Simulation summary

CdLiF$_3$ (Pm-3m) by DFT-LDA -> bulk modulus 121 GPa
chalcopyrite silver aluminium telluride by r2SCAN meta-GGA -> mean electron effective mass 0.13 electron masses
Ru$_2$GeSi (P2$_1$/m) by DFT (PBE) -> density of states within about 0.2 eV of the Fermi level 0.684 states/eV per atom
Pt$_6$FeMn (P4/mmm), +0.8% biaxial strain in the (100) plane by DFT (PBEsol) -> net magnetic moment 1.10 μB per atom